DFT results

Cu2CdGeSe2S2 (space group C2), (100) face, terminated by half a layer of Cu over SeS
functional: r²SCAN
surface energy: 0.34 J/m²

Sc2IrPt (space group P4/mmm), (100) face, terminated by half a layer of Sc over IrPt
functional: r²SCAN
surface energy: 2.13 J/m²

YbCuSi (space group P63/mmc), (0001) face, terminated by half a layer of Yb over CuSi
functional: r²SCAN
surface energy: 1.47 J/m²

BaSrZn3 (space group Cmcm), (010) face, terminated by Ba over Zn
functional: r²SCAN+rVV10
surface energy: 0.30 J/m²

ScNiSi (space group Pnma), (100) face, terminated by Sc over Ni
functional: r²SCAN
surface energy: 1.95 J/m²

orthorhombic antiperovskite Ba3SiO, (100) face, terminated by 2 Ba over Si
functional: r²SCAN+rVV10
remark: The ionisation energy lies outside the usual range, so it may be wrong
surface energy: 0.59 J/m²

Ba2Cu2O3 (space group C2/m), (001) face, terminated by O over Ba
functional: r²SCAN
remark: The ionisation energy lies outside the usual range, so it may be wrong
surface energy: 0.57 J/m²

Rb2Co3S4 (space group Ibam), (112) face, terminated by S over Rb
functional: r²SCAN
surface energy: 0.45 J/m²

Rh6Sn5B2 (space group P-62m), (0001) face, terminated by half a layer of Sn2B over 3 Rh
functional: r²SCAN
surface energy: 1.84 J/m²

scheelite-type LiScF4, (101) face, terminated by F over Li
functional: r²SCAN
surface energy: 0.65 J/m²

Ag2HgSnSe2S2 (space group C2), (100) surface, ending in Ag over Se
functional: r²SCAN+rVV10
surface energy: 0.35 J/m²

CaFe5O7 (space group Cmcm), (110) face, terminated by half a layer of O over half a layer of Fe, half a layer of O and 2 O
functional: r²SCAN+U
surface energy: 1.25 J/m²